{"formula": "HgCd2MgTe4", "case": "slab cut parallel to the (11-20) plane, thickness ≈ 9 Å", "xc": "BEEF-vdW", "ionization energy [eV]": 5.50}
{"formula": "InMgSrBa", "sg": "F-43m, No. 216", "case": "Zn-for-Mg substitution (Zn_Mg), 1 out of 8", "xc": "HSE06", "density of states within about 0.4 eV of the Fermi level [states/eV per atom]": 0.690}
{"formula": "FeHfGe(001)", "sg": "P4/nmm, No. 129", "case": "film thickness 12.4 Å", "xc": "PBEsol+DMFT", "largest lasting moment of a d shell in the paramagnet [μB]": 0.185, "largest instantaneous moment of a d shell [μB]": 1.709, "mass enhancement of the quasiparticles": 1.272}
{"formula": "NpI3(0001)", "sg": "P63/m, No. 176", "case": "film thickness 6.8 Å", "xc": "optPBE-vdW", "remark": "not the ground state; doubtful: it includes the strain energy of another functional's geometry", "surface energy [J/m2]": 0.30}
{"formula": "AgPt2Se4", "sg": "P2/m, No. 10", "case": "Cl-for-Se substitution (Cl_Se) (next to 1 Ag and 3 Pt), 1 out of 16", "xc": "r2SCAN+D3(BJ)", "substitution energy [eV]": 0.54}
{"formula": "Al4Ga4N5As3", "sg": "Cm, No. 8", "xc": "r²SCAN", "density of states within about 0.4 eV of the Fermi level [states/eV per atom]": 0.054}
{"formula": "AgCu3Pd10Mo2", "sg": "Amm2, No. 38", "xc": "EAM (force field)", "bulk modulus [GPa]": 156}
{"formula": "HgAgSI(010)", "sg": "P212121, No. 19", "case": "film thickness 7.6 Å", "xc": "LDA", "electron affinity [eV]": 4.29}